Calculations on amorphous Ti70Si30 oxide with r2SCAN with HSE06's shift (remark: a learned potential made the glass) yield a theoretical band gap energy by the Tauc method of 4.283 eV and a n at 633 nm of 2.059.

With r2SCAN with HSE06's shift, we obtain for amorphous tantalum silicon hafnium oxide (Si/(Ta+Si+Hf) = 0.31, Hf/(Ta+Si+Hf) = 0.25) (remark: a learned potential made the glass) a theoretical band gap energy by the Tauc method of 5.041 eV and a n at 633 nm of 1.901.

With r2SCAN with HSE06's shift, we obtain for amorphous Ge28S52Se20 (remark: a learned potential made the glass; this method failed a lab check: Tauc gap, between like materials) a theoretical band gap energy by the Tauc method of 2.226 eV.

With r2SCAN with HSE06's shift, we obtain for amorphous silicon yttrium oxide (Y/(Si+Y) = 0.11) (remark: a learned potential made the glass) a theoretical band gap energy by the Tauc method of 6.632 eV and a n at 633 nm of 1.521.